Computed values

TeSe2 (C2), +1.6% uniaxial strain along [010] | HSE06+D3 | lowest q = 0 optical phonon frequency ν$_{opt}$ (minus sign if imaginary): 93.60 1/cm
GaSeS (Pmna) | PBEsol (remark: doubtful: it relaxed to a cell whose proportions differ from the given one's by over 8%) | lowest q = 0 optical phonon frequency ν$_{opt}$ (minus sign if imaginary): 48.87 1/cm | average ε$_∞$: 8.499 | orientationally averaged refractive index in the long-wavelength limit: 2.915
Rb$_2$YScSe$_4$ (P2/m) | PBEsol | lowest q = 0 optical phonon frequency ν$_{opt}$ (minus sign if imaginary): 58.78 1/cm | average ε$_∞$: 6.161 | orientationally averaged refractive index in the long-wavelength limit: 2.482
VRu2Hg (Fm-3m), at 10 GPa | LDA | lowest q = 0 optical phonon frequency ν$_{opt}$ (minus sign if imaginary): 131.6 1/cm